First-principles data

With SevenNet-0 (machine-learned potential), we obtain for Li$_2$MgSnSe$_2$S$_2$ (space group Pc, #7) an average volume per atom of 24.6 Å3/atom. With DD-PBE0, we obtain for As substituting for N in La4NS3Cl3 (space group P63mc) (1 in 4) a calculated largest energy gap near the Fermi level of 3.398 eV and a calculated HOMO-LUMO gap of 3.398 eV. Calculations on a (100) thin film of FePt$_8$ (about 8 Å thick ({110} on the underlying cubic axes), with Ag for the outermost Pt) with HSE06 yield a DOS near E$_F$ (about ±0.2 eV) of 0.364 states/eV per atom, a near-E$_F$ spin polarization of -12.91 % and a maximum spin magnetic moment on a single atom of 3.663 Bohr magnetons. Calculations on the (10-11) surface of Ta7V6 (space group R-3m) (12.9 Å film) with HSE06 (remark: doubtful: it includes the strain energy of another functional's geometry) yield a γ$_{surf}$ of 2.86 J m-2.